DFT results

r2SCAN+D3(BJ) run on Au₂MgYZn₂ (P3̄m1, no. 164), (112̄0) facet, 8.9 Å thick finished: DOS within ~0.2 eV of EF = 0.459 states/eV per atom
DFT-PBEsol run on Mo₃Si₄Zr₂ (P2₁/c, no. 14), (010) facet, 13.4 Å thick finished: surface energy per unit area = 2.52 J m-2
DFT-PBEsol run on D019 trinickel aluminide, neutral antisite Al on the Ni sublattice (Al_Ni), supercell size: 24 atoms (remark: doubtful) finished: net magnetic moment of the simulation cell (spin only) = 0.000 Bohr magnetons
DFT (r2SCAN) run on Zr3AlN (Cmcm) finished: Debye temperature derived from elastic moduli = 513.4 K
HISS run on Al₃Ga₂RuSc₃ (P6̄2m, no. 189) finished: DOS within ~0.4 eV of EF = 0.380 states/eV per atom
DFT-PBEsol run on AgAu₆CdMn (Cm, no. 8) finished: average distance from Ag to its 12 nearest neighbors = 2.898 Å, average distance from Cd to its 12 nearest neighbors = 2.902 Å
r2SCAN+D3(BJ)+SOC run on In₂Mg₂SrZn₂ (R3̄m, no. 166), (112̄0) facet, 11.5 Å thick (remark: doubtful: it includes the strain energy of another functional's geometry) finished: surface energy per unit area = 0.94 J m-2
DFT (LDA) run on MoSi2-type AlAu₂ (I4/mmm, no. 139) finished: DOS within ~0.4 eV of EF = 0.229 states/eV per atom